Simulation summary

Task: estimate the r2SCAN+rVV10 result for initially bare RuAl(110), after adsorbing 8.0 O per nm² (1.00 nm² cell) (remark: a rebuilt layer, which a real surface needn't reach; from a provisional projection; r2SCAN+rVV10's magnetism here may be an artefact).
Answer: ⟨ICOHP⟩ of intact Ru–Al back bonds, before modification, surface Ru sites taking up 1 added O -1.95 eV and mean ICOHP of remaining ruthenium–aluminum back bonds after the modification at surface Ru attached to 1 added O -1.33 eV

Task: estimate the r2SCAN+rVV10 result for AlN(10-10), with one OH on each top Al and one H on each top N, after adsorbing 8.6 HF per nm² (0.93 nm² cell) (remark: a rebuilt layer, which a real surface needn't reach; from a provisional projection; the starting surface has a lower form).
Answer: initial mean ICOHP of the N–Al back bonds that survive modification, for surface N that ends up lifted and bonded to 1 added H -5.42 eV and post-modification average ICOHP of the intact back-bonds to Al from a raised surface N coordinated to 1 added H -4.44 eV

Task: estimate the r2SCAN+rVV10 result for amorphous Al2O3 with F (rearranged, 1.8 HF adsorbed per nm²) (1.11 nm^2 surface supercell) (remark: a rebuilt layer, which a real surface needn't reach; from a provisional projection; one patch of a glass that a learned potential made).
Answer: ⟨ICOHP⟩ of intact O–Al back bonds, before modification, surface O sites taking up 2 added H -6.12 eV and mean ICOHP of remaining oxygen–aluminum back bonds after the modification at surface O attached to 2 added H -4.67 eV

Task: estimate the r2SCAN+rVV10 result for Cl-covered Al(100) at a coverage of 18.9 Cl atoms/nm², starting from the clean surface (1.27 nm^2 surface supercell) (remark: a rebuilt layer, which a real surface needn't reach; from a provisional projection).
Answer: ⟨ICOHP⟩ of intact Al–Al back bonds, before modification, surface Al sites taking up 1 added Cl -1.89 eV and final-state average ICOHP of the unbroken back bonds to Al of surface Al atoms having 1 added Cl neighbors -2.16 eV

Q: What does r2SCAN+rVV10 give for initially clean NiAl(110) after adsorption of 26.0 H atoms per nm² (0.92 nm^2 surface supercell) (remark: a rebuilt layer, which a real surface needn't reach; from a provisional projection)?
A: The ⟨ICOHP⟩ of intact Ni–Al back bonds, before modification, surface Ni sites taking up 1 added H is -1.26 eV and the mean ICOHP of remaining nickel–aluminum back bonds after the modification at surface Ni attached to 1 added H is -1.28 eV.